Computed values

compound, system, theory, remark, result
Cp adsorbed on Si-terminated TaSi2(10-12), -, rev-vdW-DF2, this method missed its lab check, formation energy (against CH4(g) and H2(g)) 5.19 eV
cyclo[C(O)CCHCHCCHCHCH2] adsorbed on Rh(211), -, rev-vdW-DF2, this method missed its lab check, "formation energy (against H2O(g), CH4(g) and H2(g)) 8.14 eV"
Ru(tmm) adsorbed on Ru(10-11), tmm: trimethylenemethane, r2SCAN+rVV10//rev-vdW-DF2, the same calculation in rev-vdW-DF2 missed its lab check, "formation energy (against Ru(s), CH4(g) and H2(g)) 3.07 eV"
IrCl(ads) on IrSi(011) (b < a < c setting) with outermost Si layer, -, r2SCAN+rVV10//rev-vdW-DF2, the same calculation in rev-vdW-DF2 missed its lab check, "formation energy (against Ir(s), HCl(g) and H2(g)) -0.25 eV"
Cl_i in low-density a-InGaZnO₄ (ρ = 4.75 g/cm³), "at a site where it rests at charge -1 as a chloride ion, with Cl bonded to Zn at 2.39 Å, In at 2.54 Å, Fermi level at the conduction band minimum, against ½Cl2", r2SCAN meta-GGA, a learned potential made the glass; not checked against measurements; one site in one model; includes a lasting rearrangement of the glass, formation energy (charge -1) -2.42 eV
Ta(NH)Cl3 adsorbed on N-terminated ε-TaN(10-11), -, RPBE//rev-vdW-DF2, "the same calculation in rev-vdW-DF2 missed its lab check; some starts fell apart, so it may be short-lived", "formation energy (against Ta(s), HCl(g), NH3(g) and H2(g)) -5.70 eV"
CHCHCHCHCCH adsorbed on Al-terminated theta-CuAl₂(001), -, optB88-vdW//rev-vdW-DF2, the same calculation in rev-vdW-DF2 missed its lab check, formation energy (against CH4(g) and H2(g)) 5.92 eV
interstitial F in amorphous In-Ga-Zn oxide (In:Ga:Zn = 1:3:2), "at a site where it rests at charge -1 as a fluoride ion, with F bonded to Ga at 2.04 Å, In at 2.24 Å, Fermi level at the conduction band minimum, against ½F2", HSE06 (relaxed in HSE06), a learned potential made the glass; not checked against measurements; one site in one model, formation energy (charge -1) -3.59 eV
self-trapped holes (a peroxide at charge +2) in amorphous In-Ga-Zn oxide (In:Ga:Zn = 2:1:2), "on atoms within a few Å of an O site at the top of the valence band, originally bonded to Ga at 1.90 Å, Zn at 1.94 Å, Zn at 2.04 Å, In at 2.11 Å, Fermi level at the conduction band minimum, against the perfect film", HISS, "a learned potential made the glass; not checked against measurements, and a related check on crystals missed; one site in one model; includes a lasting rearrangement of the glass", formation energy (charge +2) 4.23 eV
F at an interstitial site in amorphous In-Ga-Zn oxide (In:Ga:Zn = 1:4:1 at. ratio), "at a site where it rests at charge -1 as a fluoride ion, with F bonded to Ga at 1.99 Å, Zn at 2.08 Å, Ga at 2.29 Å, Fermi level at the conduction band minimum, against ½F2", HISS, a learned potential made the glass; not checked against measurements; one site in one model, formation energy (charge -1) -4.47 eV
B2 adsorbed on Si-terminated NbSi2(10-12), -, r2SCAN+rVV10//rev-vdW-DF2, the same calculation in rev-vdW-DF2 missed its lab check, formation energy (against BH3(g) and H2(g)) -1.60 eV
Pt(CH₃)(ads) on PtSi(011) (b < a < c setting) with outermost Si layer, -, r2SCAN+rVV10//rev-vdW-DF2, the same calculation in rev-vdW-DF2 missed its lab check, "formation energy (against Pt(s), CH4(g) and H2(g)) 0.39 eV"
Al(CH₃)/Co(0001) adsorption system, -, r2SCAN+rVV10//rev-vdW-DF2, the same calculation in rev-vdW-DF2 missed its lab check, "formation energy (against Al(s), CH4(g) and H2(g)) -0.59 eV"
CHCHC(CHC)CHCH/Ni(111) adsorption system, -, RPBE//rev-vdW-DF2, the same calculation in rev-vdW-DF2 missed its lab check, formation energy (against CH4(g) and H2(g)) 10.41 eV
SiBr₂I adspecies on the Si termination of tetragonal MoSi₂(112), -, optB88-vdW//rev-vdW-DF2, the same calculation in rev-vdW-DF2 missed its lab check, "formation energy (against HBr(g), SiH4(g), HI(g) and H2(g)) -3.73 eV"
tmm adsorbed on Mo(111), tmm: trimethylenemethane, RPBE//rev-vdW-DF2, the same calculation in rev-vdW-DF2 missed its lab check, formation energy (against CH4(g) and H2(g)) 3.68 eV
HCO on the Al-terminated (110) surface of Al₃Ti, -, r2SCAN+rVV10//rev-vdW-DF2, the same calculation in rev-vdW-DF2 missed its lab check, "formation energy (against CH4(g), H2O(g) and H2(g)) 1.55 eV"
Mo(NH3)F5 adsorbed on Mo/N-terminated β-Mo2N(001), -, rev-vdW-DF2, this method missed its lab check, "formation energy (against Mo(s), HF(g), NH3(g) and H2(g)) -5.89 eV"
N dopant at the O site of amorphous In-Zn-O with cation ratio In:Zn = 1:2, "at an O site originally bonded to In at 2.11 Å, In at 2.13 Å, In at 2.26 Å, In at 2.32 Å, Fermi level at the conduction band minimum, against ½N2 and ½O2", r2SCAN meta-GGA, "a learned potential made the glass; not checked against measurements, and a related check on crystals missed; a single hole may be bound too weakly; one site in one model", formation energy (charge 0) 4.81 eV
SiN(C(CH₃)(NCH(CH₃)₂))(CH(CH₃)₂)(ads) on CoSi(100) with Co/Si surface termination, -, RPBE//rev-vdW-DF2, the same calculation in rev-vdW-DF2 missed its lab check, "formation energy (against CH4(g), NH3(g), SiH4(g) and H2(g)) 8.22 eV"
SiClI2 adsorbed on Si-terminated ZrSi2(021) (axes c < a < b), -, optB88-vdW//rev-vdW-DF2, the same calculation in rev-vdW-DF2 missed its lab check, "formation energy (against HCl(g), SiH4(g), HI(g) and H2(g)) -3.59 eV"
N dopant at the O site of amorphous In-Ga-O with cation ratio In:Ga = 1:5, "at an O site originally bonded to Ga at 1.87 Å, Ga at 1.94 Å, In at 2.16 Å, Fermi level at the conduction band minimum, against ½N2 and ½O2", DD-PBE0, "a learned potential made the glass; not checked against measurements, and a related check on crystals missed; one site in one model; includes a lasting rearrangement of the glass", formation energy (charge +1) 6.25 eV
O interstitial in amorphous Ga-Zn-O (Ga:Zn = 1:5), "at a site where it rests at charge 0 as a peroxide ion, with O bonded to Zn at 1.93 Å, Zn at 2.08 Å, and O bonded to Zn at 1.94 Å, Zn at 1.98 Å, Fermi level at the conduction band minimum, against ½O2", HSE06 hybrid DFT, "a learned potential made the glass; not checked against measurements, and a related check on crystals missed; one site in one model", formation energy (charge 0) 0.86 eV
O-vacancy defect near the interface of an amorphous HfO₂ film on amorphous In₂O₃, "6.5 Å into the amorphous In2O3 from interface 1, at a site bonded to 4 In, Fermi level at the VBM of amorphous In2O3, against O2 molecules", HSE06 hybrid DFT, one site in one model; a lower structure may be missing; not checked against measurements, formation energy (charge +2) -1.43 eV